Calculated properties

gaseous IrFCl3, name: trichlorofluoroiridium
functional: G0W0@ωB97X-D3(BJ)//ωB97X-D3(BJ)
remark: not checked against measurements
IE of occupied level 25, numbered from the top with degenerate levels merged: 17.0 eV
IE of occupied level 26, numbered from the top with degenerate levels merged: 17.5 eV
IE of occupied level 27, numbered from the top with degenerate levels merged: 25.4 eV
IE of occupied level 28, numbered from the top with degenerate levels merged: 26.1 eV
IE of occupied level 29, numbered from the top with degenerate levels merged: 35.9 eV

gaseous GaMe(hfac), name: (hexafluoroacetylacetonato)(methyl)gallium
functional: G0W0@ωB97X-D3(BJ)//ωB97X-D3(BJ)
remark: not checked against measurements
IE of occupied level 25, numbered from the top with degenerate levels merged: 23.4 eV
IE of occupied level 26, numbered from the top with degenerate levels merged: 23.6 eV
IE of occupied level 27, numbered from the top with degenerate levels merged: 24.2 eV
IE of occupied level 28, numbered from the top with degenerate levels merged: 24.4 eV
IE of occupied level 29, numbered from the top with degenerate levels merged: 25.4 eV
IE of occupied level 30, numbered from the top with degenerate levels merged: 25.7 eV

gaseous Ni(dmamp), name: (1-dimethylamino-2-methyl-2-propoxo)nickel
functional: G0W0@ωB97X-D3(BJ)//ωB97X-D3(BJ)
remark: not checked against measurements
IE of occupied level 25, numbered from the top with degenerate levels merged: 14.4 eV
IE of occupied level 26, numbered from the top with degenerate levels merged: 14.8 eV
IE of occupied level 27, numbered from the top with degenerate levels merged: 16.1 eV
IE of occupied level 28, numbered from the top with degenerate levels merged: 16.6 eV
IE of occupied level 29, numbered from the top with degenerate levels merged: 16.9 eV
IE of occupied level 30, numbered from the top with degenerate levels merged: 17.6 eV